[PBE+D3(BJ)] monoclinic WMo₃SSe₇ (space group Cm, no. 8), two-dimensional (2D) nanosheet, 1 ML (remark: doubtful): IP = 5.4 eV
[GGA-PBE] rhombohedral ordered AlP₀.₂As₀.₈(11-20) surface (space group R3m, no. 160), thickness t = 4.0 Å: IP = 5.7 eV
[r²SCAN] trigonal ordered GaP₀.₅Sb₀.₅(11-20) surface (space group P3m1, no. 156), thickness t = 6.1 Å: IP = 5.2 eV
[GGA-PBEsol] trigonal CaTiO₂Te(11-20) surface (space group P3m1, no. 156), thickness t = 3.7 Å: IP = 4.8 eV
[GGA-PBE] trigonal In₃PSb₂(11-20) surface (space group P3m1, no. 156), thickness t = 8.9 Å: IP = 4.6 eV
[rev-vdW-DF2] Zn3SO2 (space group Cmc21), (110) surface, 15.3 Å film: IP = 6.5 eV
[HSE06@PBE] monoclinic Ga₄PAsSb₂(010) surface (space group Cm, no. 8), thickness t = 10.3 Å: IP = 5.1 eV
[HSE] KCl (muriate of potash), (001) thin film, approximately 12 Å thick: IP = 7.2 eV